Calculated properties

Crystal & Space group & Theory & Remark & Result \\
\hline
MgAl$_{2}$GeN$_{4}$ & I$\bar{4}$2m & r2SCAN meta-GGA & signs depend on the cell's orientation & ionic part of the EO coefficient r$_{63}$ -0.85 pm/V; ionic part of the EO coefficient r$_{41}$ -0.70 pm/V \\
GaAl$_{3}$N$_{4}$ & P$\bar{4}$3m & r2SCAN meta-GGA & signs depend on the cell's orientation & ionic part of the EO coefficient r$_{41}$ 0.72 pm/V \\